Computed values

Within transition-state theory on HSE06-D3(BJ)//r²SCAN+rVV10, HfCl4 adsorbed on a full inhibitor layer of acetylacetone (enol) (bound by Hacac + OH* → C5H7O2* + H2O; 2.8 per nm²) on Cu2O(100) with 5.6 bridging OH per nm² (a model of copper's native oxide) (1.43 nm² cell) (remark: not checked against measurements; with estimated vibrations) is found to have a 150 °C rate constant for desorption as the intact molecule, as log10(k/s⁻¹) of 12.6.
Within ωB97X-D3(BJ), the reactant complex of the gas-phase abstraction Ru(EtCp)(dmpd) + OH → Ru(CH3C(CH2)CHC(CH2)CH2)(EtCp) + H2O (doublet; dmpd: 2,4-dimethylpentadienyl) is found to have a carbon–hydrogen distance for the bond that the reaction cleaves of 1.10 Å, a Mayer bond order for the carbon–hydrogen bond that undergoes cleavage in the reaction of 0.96, an O-H bond distance (bond that forms during the reaction) of 2.65 Å and an O–H Mayer BO (bond made in the reaction) of 0.00.
Within RPBE, NTi (Fm$\bar{3}$m) (uniaxial tension along [111] superimposed on a constant hydrostatic pressure of 4 GPa, other stress components relaxed, stress and strain relative to the hydrostatic state) is found to have a true stress at 15% tensile strain of 55.4 GPa.
Within ωB97M-V/SMD//B3LYP-D4, the third intermediate in the aqueous cleavage of the Zr-O bond of ZrF3-OZr(OH)3 (a cluster model of ZrO2) by H3PO4 (3 further explicit waters, etchant at 1 mol/L, a path on which the metal first binds the new group; at this point: with the bond whole and a new group other than water on the metal) is found to have a Wiberg bond index of the Zr–O bond to the leaving group of 0.48, an intrinsic atomic orbital partial charge on the central zirconium atom of 1.87 e and an IAO charge q(O) of the leaving atom of -0.82 e.
Within r²SCAN+rVV10, the band of the symmetric Si-O stretch of O bonded to C and Si (mixed with the skeletal bend at Si bonded to C and three O; one mode per cell) at the reacting site after the step O-H* + SiPh(OMe)3 → O-SiPh(OMe)2* + MeOH on amorphous SiO2 with 4.1 OH per nm² (1.5 nm² cell) (remark: such values missed their lab check in r2SCAN+rVV10; one small patch, and a learned potential made the glass; the product may have lower forms) is found to have a harmonic vibrational frequency of 785 1/cm.
Within ωB97M-V//ωB97X-D3(BJ), the fragmentation pathway [GeOF]⁺ → GeF + [O]⁺ (gas phase) (remark: not checked against measurements) is found to have an energy of dissociation at 0 K of 7.37 eV.
Within rev-vdW-DF2//r²SCAN+rVV10, the etch step (*O)2(*SiH)SiH + H(g) → (*O)2SiH2 + *SiH• (H• breaking the Si-Si dimer bond; O inserted in two of its back bonds) on Si(100) 2×1 with both atoms of every dimer bearing one H (1.18 nm² slab cell) (remark: not checked against measurements) is found to have a ΔE from the separated reactants to the product of -1.59 eV.
An As atom (bonded to 3 C) of gaseous trimethylarsine (AsMe3) (free gas-phase molecule) was studied in r²SCAN ΔSCF on r²SCAN+rVV10 geometries (remark: its lab check passed, but lacked some of these elements), where its As 3d5/2 BE shift from As with 3 bonded H neighbors in AsH$_3$ vapor equals -1.23 eV, its As 3d5/2 BE shift, initial-state part (reference: As bonded to 3 H in gas-phase AsH$_3$) equals -0.53 eV and its final-state contribution to the As 3d5/2 core-level shift relative to As bonded to 3 H in gas-phase AsH$_3$ equals -0.70 eV.
the appearance of Cl⁺ from gaseous GeF$_3$Cl under electron impact (co-products: GeF$_3$ + 2 e⁻) was studied in ωB97M-V//ωB97X-D3(BJ) (remark: not checked against measurements), where its thermochemical threshold E$_{th}$(0 K) equals 16.94 eV.
Hydrogen on the selenium site in 2H-MoSe$_2$ (under the most favourable growth conditions for the dopant, Δμ_H = -0.71 eV and Δμ_Se = -1.13 eV relative to the elemental phases) was studied in r²SCAN+rVV10 with HSE06 band edges (remark: not checked against measurements), where its defect formation energy ΔH$_D$,q (q = +1, E$_F$ = E$_V$) equals 1.75 eV, its defect formation energy ΔH$_D$,q (q = 0, E$_F$ = E$_V$) equals 2.13 eV, its defect formation energy ΔH$_D$,q (q = -1, E$_F$ = E$_V$) equals 2.98 eV and its defect formation energy at mid-gap equals 2.13 eV.
Within rev-vdW-DF2//r²SCAN+rVV10, the reaction Ru(chd)(CO)3 → Ru(chd)(CO)3* (between the inhibitors; Ru(chd)(CO)3 = tricarbonyl(1,3-cyclohexadiene)ruthenium) at a full inhibitor layer of trimethoxy(propyl)silane (bound by Si(nPr)(OMe)3 → SiC6H15O3* + ½ H2; 1.9 per nm²) on clean Ru(0001) (in-plane cell area 1.57 nm²) (remark: not checked against measurements; the inhibitors move aside, over an unknown barrier; the top may be a constrained point on the way into the layer) is found to have a ΔE‡ relative to the separated reactants of 0.93 eV and a barrier height measured from the adsorbed state of 1.51 eV.
Within r²SCAN + a Boltzmann size-effect model, NaTl-type LiZn (Fd-3m) ((110) top surface, current along [1-10], single crystal with fully diffuse surfaces) (remark: not checked against measurements; its bulk resistivity comes from a calculation that missed its lab check) is found to have a resistivity of a 5 nm wide square wire at 295 K of 24.6 uOhm cm, a resistivity of a 10 nm wide square wire at 295 K of 15.7 uOhm cm and a resistivity of a 20 nm wide square wire at 295 K of 11.2 uOhm cm.
substitutional Sb at the Ni site 1.7 Å below the Ni/Si-terminated NiSi(111) surface (unit cell with b < a < c, Sb leaves the site during geometry optimization) was studied in RPBE on rescaled rev-vdW-DF2 geometries (remark: the same calculation in rev-vdW-DF2 missed its lab check on pure metals; a host atom moved far off its site; metastable, as the impurity lies over 1 eV lower away from the site), where its substitutional formation energy E$_f$ (μ_Sb from gaseous SbH$_3$ minus 3/2 H$_2$, μ_Ni from ferromagnetic solid Ni) equals 1.82 eV.
Within LAK on r²SCAN geometries, an O atom (of a hydroxyl; neighbours Ga at 2.05 Å (which has 5 O), In at 2.15 Å (3 O); H at 0.969 Å; 0.97 Å from the defect) at interstitial H (charge -1; as a hydroxyl; nearest metals Ga at 2.4 Å, In at 2.5 Å, Ga at 3.0 Å, In at 3.3 Å and Ga at 3.3 Å) in a-In–Ga–Zn–O with cation ratio In:Ga:Zn = 1:2:1 (remark: such values missed their lab check; a learned potential made the glass; metals trap two of the electrons, and in HSE06 such forms are almost never as stable as charge +1; includes a lasting rearrangement of the glass) is found to have a ¹⁷O C_Q of -6.74 MHz and a quadrupole asymmetry parameter η of 0.60.
Within rev-vdW-DF2, Sc(CH$_3$CH(CH$_2$)CH$_3$)Br$_2$(ad) → ScBr$_2$(ad) + CH$_3$CH(CH$_2$)CH$_3$(ad) on Al$_3$Sc(111) (Al/Sc termination) (remark: this method missed its lab check) is found to have an activation barrier relative to the adsorbed reactant of 0.36 eV.
Within r²SCAN+rVV10 with HSE06 band edges, an interstitial magnesium atom in rhombohedral GeTe (under the most favourable growth conditions for the dopant, Δμ_Mg = -1.98 eV relative to the elemental phase) (remark: a lower state may be missing; not checked against measurements) is found to have a defect formation energy ΔH$_D$,q (q = +2, E$_F$ = E$_V$) of 1.72 eV, a defect formation energy ΔH$_D$,q (q = 0, E$_F$ = E$_V$) of 3.04 eV and a defect formation energy at mid-gap of 2.44 eV.
the reaction Mo((CH3)3CN)2(N(CH3)2)2* → Mo((CH3)3CN)(N(CH3)2)2* + (CH3)3CN* on Mo(110) precovered with 9.1 H per nm² (slab cell with a surface area of 1.75 nm²) was studied in optB88-vdW//rev-vdW-DF2 (remark: the same calculation in rev-vdW-DF2 missed its lab check on clean surfaces' barriers), where its activation barrier relative to the adsorbed reactant equals 0.58 eV, its TS energy vs. gas-phase reactant equals -3.63 eV and its difference in gas-referenced transition-state energy between the covered and clean surfaces (covered − clean) equals 0.61 eV.
Within PBEsol on rescaled r²SCAN geometries, a free-standing [100] nanowire (d = 0.98 nm) of Rh (Fm$\bar{3}$m) (21 atoms/cell) (remark: not checked against measurements) is found to have an E − E$_{bulk}$ per atom at 0 K of 1.051 eV atom⁻¹ and an energy relative to bulk, normalised to the nominal surface area (T = 0 K) of 3.05 J m-2.
Within BEEF-vdW on rev-vdW-DF2 geometries, an ordered monolayer of the carboxylic acid C7H6O2 (R-COOH → RCOO* + H*, R = phenyl, H* on a surface anion) on anatase-type TiO$_2$ with a clean exposed (101) plane (5.17 molecules/nm², 2 per cell) (remark: this kind of calculation missed its lab check; such changes were mostly too negative; protons moved, so the layer isn't quite the equation's product) is found to have a WF shift vs. uncoated substrate (flat-band vacuum-level step) of -2.09 eV.
Within PBE0-D3(BJ)//ωB97X-D3(BJ), the removal of one fluorine atom from an isolated AsF$_2$ molecule to leave AsF (remark: not checked against measurements) is found to have a bond dissociation energy (BDE) at 0 K of 4.48 eV.
an M-phase (P21/c) HfO$_2$ (110) film with 8 layers of metal ions and vacuum on both sides (in-plane cell optimized, areas taken as A$_0$ (as cut), no surface passivation) was studied in r²SCAN+rVV10 (remark: not checked against measurements; the k-mesh can miss a band edge), where its ionisation energy (mean of both faces) equals 6.17 eV, its electron affinity averaged over both surfaces equals 1.77 eV and its calculated VBM–CBM gap (counting any surface states) equals 4.4 eV.
An O atom (bonded to 2 Ga and 1 Zn; 3.86 Å from the defect) at an O vacancy holding one H (charge +1; as H on metal; the missing O was bonded to 1 In, 1 Ga and 1 Zn; nearest metals Zn at 1.9 Å, In at 2.2 Å, Zn at 2.7 Å, Ga at 2.9 Å and In at 3.2 Å) in amorphous InGaZnO4 of low density (5.24 g/cm³) was studied in LAK on r²SCAN geometries (remark: such values missed their lab check; a learned potential made the glass), where its ¹⁷O C_Q equals 4.47 MHz.
the reaction SiI4* → SiI3* + I* on Si/Ti-terminated C54-TiSi2(131) (axes a < b < c) was studied in harmonic transition-state theory on optB88-vdW//rev-vdW-DF2 (remark: the same calculation in rev-vdW-DF2 missed its lab check on barriers; it probably has a faster way to split; no saddle, as the path falls straight to the products; a reactant or product has no intact minimum), where its log10(k$_{rev}$/s⁻¹) at 300 °C, per site at unit coverages equals 1.1.
the aqueous cleavage of the Si-O bond of Si(OSiH3)(OH)2-OSiH3 (a cluster model of SiO2) by HF with H3O⁺ (3 further explicit waters, etchant at 1 mol/L, its parts already together, an alternative to the lowest path found, associative path) was studied in r²SCAN-D4/SMD//B3LYP-D4 (remark: this method missed its lab check), where its overall free-energy barrier ΔG‡ (25 °C, largest climb from the reactants or any earlier minimum) equals 66.1 kJ/mol.
the isolated neutral S–Te diatomic system (lowest-energy state found, μ > 0 for Te(δ+) polarity) was studied in scalar-relativistic r²SCAN, where its permanent dipole moment (PDM) at R = 0.7 Å equals -0.10 D, its permanent dipole moment (PDM) at R = 0.8 Å equals 0.80 D, its permanent dipole moment (PDM) at R = 0.9 Å equals 0.79 D, its permanent dipole moment (PDM) at R = 1 Å equals 0.35 D, its permanent dipole moment (PDM) at R = 1.1 Å equals -0.13 D and its permanent dipole moment (PDM) at R = 1.2 Å equals -0.43 D.
Within DFT-PBEsol, polar orthorhombic (Pca21) ZrO2 with Y on 6.25% of the cation sites, compensating vacancies on 1.56% of the O sites and uncompensated vacancies on 3.12% of the O sites (stress-free, one quasi-random Zr30Y2O61 cell) (remark: not checked against measurements) is found to have an a of 5.252 Å, a unit-cell dimension along the b axis of 5.059 Å and a cell parameter c of 5.086 Å.
Within harmonic transition-state theory on rev-vdW-DF2, SiFI$_2$* → SiFI* + I* on the Si-terminated TaSi$_2$(10$\bar{1}$2) surface (remark: this method missed its lab check on barriers; the surface itself rearranges) is found to have a log10(k$_{rev}$/s⁻¹) at 300 °C, per site at unit coverages of 8.8.
Within ωB97X-D3(BJ), gaseous ZrMe2 (name: dimethylzirconium) (remark: a ground state's spin is unsure) is found to have a Hirshfeld atomic charge of Zr of 0.47 e, a stockholder (Hirshfeld) charge on each methyl ligand of -0.23 e, a Hirshfeld atomic spin population of zirconium of 1.91 and a Hirshfeld N$_α$ − N$_β$ for each methyl ligand of 0.05.
Lithium on the gallium site adjacent to germanium on the gallium site in wurtzite GaN (P6$_3$mc) (charge -1, Cs symmetry, local vibrational mode: the 4th highest of 8, mainly a stretch of N-Li, in a phonon gap) was studied in DFT-r2SCAN (remark: its lab check passed, but had no case like this), where its harmonic frequency equals 502 1/cm, its harmonic frequency with ⁶Li replacing ⁷Li at the defect's Li site equals 513 1/cm and its ν̃_harm (¹⁴N → ¹⁵N at an N 2.02 Å from the defect Li) equals 496 1/cm.
rutile TiO$_2$ with 2 Ti replaced by In and 2 O by F in a supercell of 8 formula units (lowest arrangement found, stress-free, space group Amm2, the ideal rutile cell's axes a ≤ b) was studied in DFT-PBEsol (remark: the same calculation in PBEsol on the r2SCAN+rVV10 structure missed its lab check), where its ε$_∞$ along a equals 5.83, its relative permittivity at optical frequencies for E ∥ b equals 5.83 and its cc component of the high-frequency dielectric tensor ε$_∞$ equals 6.22.
Within PBE0-D3(BJ)//ωB97X-D3(BJ), the reaction CClI$_3$(g) + e⁻ → CClI$_2$⁺(g) + I(g) + 2e⁻ is found to have a thermochemical threshold E$_{th}$(0 K) of 9.15 eV.
iPrOH adsorbed on diamond(100)-(2×1), with one H on each dimer atom (intact molecule, surface coverage 0.99 nm^-2) was studied in HSE06-D3//r²SCAN+rVV10 (remark: not checked against measurements), where its adsorption energy, defined as E(adsorbate/surface) − E(surface) − E(free adsorbate) equals -0.30 eV.